Task: estimate the r²SCAN+rVV10 result for Ba6InN (C2/m).
Answer: shortest Ba–N bond length 2.70 Å and shortest Ba–In bond length 3.92 Å

Q: What does r²SCAN give for A-type yttrium oxide (P-3m1)?
A: The shortest Y–O bond length is 2.20 Å.

Task: estimate the r²SCAN+rVV10 result for Zr2CBi2 (R-3m).
Answer: shortest Zr–C bond length 2.32 Å and shortest Zr–Bi bond length 3.19 Å

Task: estimate the r²SCAN result for GdMo2Al4 (I4/mmm).
Answer: Al–Al nearest-neighbor distance 2.62 Å, Mo–Mo nearest-neighbor distance 2.67 Å and shortest Gd–Al bond length 2.91 Å